DFT results

compound, space group, case, theory, result
2H delafossite CuInO2, -, 300 K, DFT (r2SCAN), a-axis phonon thermal conductivity κph 25 W/m-K; LTC along the b-axis 25 W/m-K; κph ∥ c 41 W/m-K
Y3FeO6, Cmc21, -, r²SCAN+U, F_vib including zero-point energy at 50 K 62 meV atom⁻¹; F_vib including zero-point energy at 100 K 61 meV atom⁻¹; F_vib including zero-point energy at 200 K 52 meV atom⁻¹; F_vib including zero-point energy at 298 K 36 meV atom⁻¹; F_vib including zero-point energy at 600 K -52 meV atom⁻¹; F_vib including zero-point energy at 1000 K -224 meV atom⁻¹
Ba3MgTaNbO9, "P3m1, No. 156", -, DFT (r2SCAN), rms displacement of Nb along c at 298 K 0.053 Å; r.m.s. amplitude of thermal vibration of Nb transverse to the c-axis at T = 298 K 0.057 Å; rms displacement of O along c at 298 K 0.082 Å; r.m.s. amplitude of thermal vibration of O transverse to the c-axis at T = 298 K 0.082 Å
Ba3HfZr2O9, "P-3m1, No. 164", 600 K, DFT (r2SCAN), median heat-carrier MFP 1.9 nm; median vg (heat carriers) 3.1 km/s; median heat-carrier lifetime 0.80 ps